When wurtzite-type GaN doped with beryllium on 4.17% of the cation sites and oxygen on 4.17% of the anion sites (relaxed lattice parameters and positions (zero stress), one Ga46Be2N46O2 SQS, no configurational averaging) is calculated with LDA (remark: not checked against measurements), the open-circuit longitudinal sound velocity along the c axis is 8.16 km/s.
When wz-Al0.83Sc0.17N with a cation-site Ga concentration of 8.33% (relaxed lattice parameters and positions (zero stress), one Al36Sc8Ga4N48 SQS, no configurational averaging) is calculated with r2SCAN, the open-circuit longitudinal sound velocity along the c axis is 9.57 km/s.
We ran r2SCAN on wurtzite-structure AlN containing 8.33 at.% zinc and 8.33 at.% titanium relative to total cations ((0001) film, -2% biaxial strain, one Al40Zn4Ti4N48 SQS) (remark: not checked against measurements) and found that its open-circuit longitudinal sound velocity along the c axis is 10.47 km/s.
We ran r2SCAN on wz-Al0.67Sc0.33N with a cation-site B concentration of 8.33% (relaxed lattice parameters and positions (zero stress), one Al28Sc16B4N48 SQS, no configurational averaging) and found that its open-circuit longitudinal sound velocity along the c axis is 8.19 km/s.
We ran HSE06 on wurtzite-type AlN doped with magnesium on 2.08% of the cation sites and oxygen on 2.08% of the anion sites (relaxed lattice parameters and positions (zero stress), one Al47MgN47O SQS, no configurational averaging) and found that its open-circuit longitudinal sound velocity along the c axis is 11.07 km/s.
When hafnium-doped wurtzite AlN (18.8% of the cation sites) with 6.25% compensating cation vacancies (relaxed lattice parameters and positions (zero stress), one Al36Hf9N48 SQS, no configurational averaging) is calculated with r2SCAN, the open-circuit longitudinal sound velocity along the c axis is 7.53 km/s.
When wurtzite-structure GaN containing 8.33 at.% beryllium and 8.33 at.% tin relative to total cations (relaxed lattice parameters and positions (zero stress), one Ga40Be4Sn4N48 SQS, no configurational averaging) is calculated with PBEsol (remark: not checked against measurements), the open-circuit longitudinal sound velocity along the c axis is 7.77 km/s.
We ran r2SCAN on germanium-doped wurtzite GaN (6.25% of the cation sites) with 2.08% compensating cation vacancies (relaxed lattice parameters and positions (zero stress), one Ga44Ge3N48 SQS, no configurational averaging) (remark: not checked against measurements) and found that its open-circuit longitudinal sound velocity along the c axis is 8.03 km/s.
We ran PBEsol on yttrium-doped wurtzite AlN, 8.33% of cation sites, column-ordered along the c direction (unstrained Al44Y4N48 supercell) and found that its open-circuit longitudinal sound velocity along the c axis is 10.05 km/s.
We ran PBEsol on wz-GaN with a cation-site Lu concentration of 8.33% ((0001) film, 0% biaxial strain, one Ga44Lu4N48 SQS) (remark: not checked against measurements) and found that its open-circuit longitudinal sound velocity along the c axis is 7.13 km/s.
We ran r2SCAN+rVV10 on wz-GaN with a cation-site Lu concentration of 16.7% ((0001) film, +1% biaxial strain, one Ga40Lu8N48 SQS) (remark: not checked against measurements) and found that its open-circuit longitudinal sound velocity along the c axis is 6.58 km/s.
We ran PBEsol on hafnium-doped wurtzite Al0.67Sc0.33N (6.25% of the cation sites) with 2.08% compensating cation vacancies (relaxed lattice parameters and positions (zero stress), one Al28Sc16Hf3N48 SQS, no configurational averaging) and found that its open-circuit longitudinal sound velocity along the c axis is 7.56 km/s.
When wurtzite AlN with Sc on 16.7% of the cation sites ((0001) film at +3% biaxial strain, one quasi-random Al40Sc8N48 cell) is calculated with PBEsol (remark: not checked against measurements), the open-circuit longitudinal sound velocity along the c axis is 8.89 km/s.
We ran r2SCAN on zirconium-doped wurtzite AlN (6.25% of the cation sites) with 2.08% compensating cation vacancies ((0001) film, 0% biaxial strain, one Al44Zr3N48 SQS) (remark: not checked against measurements) and found that its open-circuit longitudinal sound velocity along the c axis is 10.20 km/s.
When wz-Ga0.75Sc0.25N with a cation-site La concentration of 12.5% (relaxed lattice parameters and positions (zero stress), one Ga30Sc12La6N48 SQS, no configurational averaging) is calculated with r2SCAN+rVV10 (remark: not checked against measurements), the open-circuit longitudinal sound velocity along the c axis is 6.51 km/s.
We ran LDA on wurtzite-structure GaN containing 8.33 at.% zinc and 8.33 at.% silicon relative to total cations ((0001) film, -2% biaxial strain, one Ga40Zn4Si4N48 SQS) (remark: not checked against measurements) and found that its open-circuit longitudinal sound velocity along the c axis is 8.47 km/s.